Formula, Case, Functional, Remark, Result
the gas-phase ligand exchange TaBr5 + AlH3 → TaHBr4 + AlH2Br, -, CCSD(T)//ωB97X-D3(BJ), "not checked against measurements; its basis overbinds saddles with such heavy atoms, so the barrier is probably too low", enthalpy of the singlet transition state for step 2 of 2 relative to the separated reactants at 298 K -101.6 kJ/mol
gas-phase ligand exchange Cu(dmap)2 + BH3 → CuH(dmap) + BH2OCH(CH2N(CH3)2)(CH3), dmap: 1-dimethylamino-2-propoxide, ωB97M-V//ωB97X-D3(BJ), not checked against measurements, "transition-state enthalpy at 298 K (relative to the separated reactants, doublet path, step 2 of 2) -63.3 kJ/mol"
the gas-phase silylation Ir(acac)(CO)2 + SiH4 → Ir(SiH3)(CO)2 + Hacac, "Hacac: acetylacetone (enol), acac: acetylacetonate", PBE0-D3(BJ)//ωB97X-D3(BJ), not checked against measurements, enthalpy of the singlet transition state for step 2 of 2 relative to the separated reactants at 298 K 99.2 kJ/mol
the gas-phase addition MoO2Br2 + NH3 → Mo(NH2O)(OH)Br2, -, PW6B95-D3(BJ)//ωB97X-D3(BJ), "not checked against measurements; part of the path wasn't followed, so the barrier may be higher", H(TS) − H(separated reactants) at 298 K for triplet step 1 of 2 273.4 kJ/mol
the gas-phase ligand exchange Ni(CH2CHCH2)Cp + Al(CH3)3 → Ni(CH3)Cp + Al(CH2CHCH2)(CH3)2, -, PBE0-D3(BJ)//ωB97X-D3(BJ), not checked against measurements; spin-contaminated, enthalpy of the singlet transition state for step 1 of 2 relative to the separated reactants at 298 K 30.1 kJ/mol
the gas-phase ligand exchange Ru(EtCp)(dmpd) + Al(CH3)3 → Ru(EtCp)(CH3) + Al(dmpd)(CH3)2, "dmpd: 2,4-dimethylpentadienyl", ωB97M-V//ωB97X-D3(BJ), not checked against measurements, enthalpy of the singlet transition state for step 1 of 2 relative to the separated reactants at 298 K 68.3 kJ/mol
gas-phase ligand exchange Ru(EtCp)(dmpd) + AlH3 → RuH(dmpd) + AlH2(EtCp), "dmpd: 2,4-dimethylpentadienyl", PBE0-D3(BJ)//ωB97X-D3(BJ), not checked against measurements; one step's saddle wasn't found in DFT, enthalpy of the singlet transition state for step 1 of 2 relative to the separated reactants at 298 K 34.3 kJ/mol
metathesis reaction AlH(CH₃)₂ + Zn(C₂H₅)₂ → AlH(C₂H₅)(CH₃) + Zn(C₂H₅)(CH₃) in the gas phase, -, PW6B95-D3(BJ)//ωB97X-D3(BJ), "not checked against measurements; the saddle lies below the separated products; part of the path wasn't followed, so the barrier may be higher", H(TS) − ΣH(isolated reactants) at 298 K for the singlet path -47.3 kJ/mol
the gas-phase addition MoO2Cl2 + BH3 → MoH(O)(BH2O)Cl2, -, PW6B95-D3(BJ)//ωB97X-D3(BJ), not checked against measurements, enthalpy of the singlet transition state for step 2 of 2 relative to the separated reactants at 298 K -59.1 kJ/mol
the gas-phase oxidative addition Rh(CH2CHCH2)(CO)2 + H2 → RhH2(CH2CHCH2)(CO)2, -, ωB97M-V//ωB97X-D3(BJ), this method missed its lab check on activation energies, enthalpy of the singlet transition state for step 2 of 2 relative to the separated reactants at 298 K 42.2 kJ/mol
the gas-phase oxidative addition Ru(CO)3 + CH3CH2I → Ru(C2H5)I(CO)3, -, r2SCAN-D4//ωB97X-D3(BJ), "the same calculation in ωB97M-V missed its lab check on activation energies; a lower saddle may exist; part of the path wasn't followed, so the barrier may be higher; backside and radical paths weren't searched", H(TS) − ΣH(isolated reactants) at 298 K for the singlet path -80.8 kJ/mol
gas-phase oxidative addition MoCp(CO)(NO) + H2 → MoH2Cp(CO)(NO), -, r2SCAN-D4//ωB97X-D3(BJ) (ωB97X-V for some structures), the same calculation in ωB97M-V missed its lab check on activation energies, "transition-state enthalpy at 298 K (relative to the separated reactants, quintet path, step 2 of 2) 194.4 kJ/mol"
the gas-phase addition MoO2Br2 + BH3 → MoH(O)(BH2O)Br2, -, r2SCAN-D4//ωB97X-D3(BJ), not checked against measurements, enthalpy of the singlet transition state for step 2 of 2 relative to the separated reactants at 298 K -59.0 kJ/mol
metathesis reaction WF₆ + TiCl₄ → WClF₅ + TiCl₃F in the gas phase, -, ωB97M-V//ωB97X-D3(BJ), not checked against measurements, enthalpy of the singlet transition state for step 1 of 2 relative to the separated reactants at 298 K 53.1 kJ/mol
the gas-phase oxidative addition RhCp + SiH2Cl2 → Rh(SiH2Cl)CpCl, -, ωB97M-V//ωB97X-D3(BJ), this method missed its lab check on activation energies, enthalpy of the singlet transition state for step 2 of 2 relative to the separated reactants at 298 K -112.3 kJ/mol
gas-phase ligand exchange WH2Cp2 + Zn(C2H5)2 → WH(C2H5)Cp2 + ZnH(C2H5), -, ωB97M-V//ωB97X-D3(BJ), "not checked against measurements; part of the path wasn't followed, so the barrier may be higher", H(TS) − ΣH(isolated reactants) at 298 K for the singlet path 124.7 kJ/mol